DFT results

According to DFT (r2SCAN), a (110)-oriented cubic Au4ZnGa7 surface (space group P-43m, cubic) has a surface energy of 0.9 J/m².

At the DFT (r2SCAN) level, orthorhombic Re2Ru3Os2Ir5 (space group Amm2, orthorhombic) shows a formation energy of -0.1 eV per atom.

According to DFT (r2SCAN), cubic Ni6PdPt (space group Fm-3m, cubic) has a net magnetic moment of 0.7 μB per atom.

At the DFT (r2SCAN) level, Mn4Rh5C (space group P42/m) shows a net magnetic moment of 0.2 μB per atom.

At the r2SCAN+U level, Y2TiVO6 (space group P21/c) shows a bulk modulus of 186 GPa.

According to DFT (r2SCAN), the (112) surface of W2Al4Si (space group P2/m) has a surface energy of 1.9 J/m².

According to r2SCAN+DMFT at 600 K with a fixed double counting, orthorhombic MnB (space group Cmcm, orthorhombic) has a magnetic ions' share of the states at the poorer edge of the gap by DMFT, taken as 0 if there is no gap or a wide band sets it of 0.00 %.

At the DFT (r2SCAN) level, a (411)-oriented monoclinic Th10Hf5TiO32 surface (space group P2, monoclinic) shows a surface energy of 1.2 J/m².

At the DFT (r2SCAN) level, orthorhombic Ga3Ge2 (space group Cmmm, orthorhombic) shows a volume of 20 Å³ per atom.

At the DFT (r2SCAN) level, AgThNTe (space group P4/nmm) shows a density of 9.01 g/cm³, an energy above competing phases of -3 meV/atom and a cohesive energy of 5.31 eV/atom.

According to hybrid DFT (HSE06), Cs4Ag2TiWS8 (space group C2) has a volume of 33 Å³ per atom.

At the DFT (r2SCAN) level, a (221)-oriented monoclinic K8CaSc6GeS16 surface (space group P2/m, monoclinic) shows a surface energy of 0.3 J/m².

According to rev-vdW-DF2, triclinic Nb3O2Br2F9 (space group P-1, triclinic) has a density of 3.75 g/cm³ and an energy above competing phases of 29 meV/atom.

At the DFT (r2SCAN) level, a (001)-oriented tetragonal Mn2MoO5 surface (space group I41/amd, tetragonal) (remark: may be polar) shows a surface energy of 1.0 J/m².

According to r2SCAN+rVV10, AgBr (space group P-421m) has a net magnetic moment of 0.0 μB per atom.

At the DFT (r2SCAN) level, monoclinic NiAl2ZrN4 (space group Pm, monoclinic) shows a volume of 11 Å³ per atom.

According to hybrid DFT (HSE06), monoclinic Y2ScAlO6 (space group P21/c, monoclinic) has a calculated band gap of 6.3 eV.

According to DFT (r2SCAN), cubic AgGe4As3 (space group P-43m, cubic) has a net magnetic moment of 0.0 μB per atom.

According to the RPA on the bulk modulus (on r2SCAN's orbitals), Re2Si (space group Pnma) has a bulk modulus by the RPA of 314 GPa.

At the r2SCAN+U+rVV10 level, KFe(HAsO4)(H2AsO4)2·H2O (space group Pc) shows a calculated least direct gap of 3.23 eV.

At the DFT (r2SCAN) level, orthorhombic ZrTi2Ni3As (space group Cmmm, orthorhombic) shows a net magnetic moment of 0.0 μB per atom.

At the DFT (r2SCAN) level, Sr2ZnO2(SO4) (space group Pca21) shows a calculated band gap of 3.6 eV.

At the DFT (r2SCAN) level, cubic Ti3Sb (space group Pm-3n, cubic) shows a density of 6.17 g/cm³, a cohesive energy of 4.59 eV/atom and a states at Fermi level of 0.636 per eV per atom.

According to hybrid DFT (HSE06), rhombohedral Ca2SnI3 (space group R-3m, rhombohedral) has a calculated band gap of 1.2 eV.